Calculated properties

Compound & Symmetry & Method & Remark & Mixing enthalpy with respect to P3m1 SnSi2C3 and P3m1 SnGe2C3 [meV/atom] \\
\hline
SnSiGeC3 & Cm & TPSS & doubtful: it includes the strain energy of another functional's geometry & -2.963 \\